## Ni4Ge3P9 in Cm, nonmagnetic calculation
r²SCAN results
volume: 15.4 A^3/atom

## Mg4Pt5ZnGe5 in I-4
r2SCAN, for the best-conducting or the mean polarisation results
remark: above a zero of ε1 at 2.86 eV that is too damped to count
lowest plasmon resonance energy (max-conductivity or avg. polarization): 17.18 eV

## ZrNaCsI6 in P312
r2SCAN+rVV10 results
crystallographic density D_x: 3.83 g/cc
E_compound − E_competing phases: 74 meV atom⁻¹
cohesive energy per atom: 3.13 eV atom⁻¹

## NbICl4 in C2/c
r2SCAN+rVV10 results
remark: without LO-TO splitting
highest Γ-point phonon frequency: 380 cm^-1